Simulation summary

| compound | space group | case | method | remark | result |
|---|---|---|---|---|---|
| Si | Fd-3m | Ga on Si's site at the 30° Shockley partial, Burgers vector 1/6⟨112⟩, line along ⟨110⟩, glide plane (111), core structure: glide set, with its core atoms paired along the line, one defect per 15.4 Å of line | r²SCAN | this method missed its lab check | defect–dislocation interaction energy, attraction counted as positive, Fermi energy 0.14 eV above the valence band edge 0.26 eV; defect–dislocation interaction energy, attraction counted as positive, Fermi energy 0.73 eV above the valence band edge 0.24 eV |
| SiC | P63mc | interstitial H at the C core of the Frank partial of vacancy type, 4H polytype, Burgers vector 1/4[0001], line along ⟨11-20⟩, fault plane (0001), lowest core structure found, one defect per 12.3 Å of line | r²SCAN | this method missed its lab check in Si | defect–dislocation binding energy at midgap EF, q = 0 at the core and q = +1 in the bulk, positive for attraction 2.39 eV; Eb to the dislocation (q = +1, Eb > 0 attractive) 2.26 eV; Eb to the dislocation (q = 0, Eb > 0 attractive) 2.98 eV |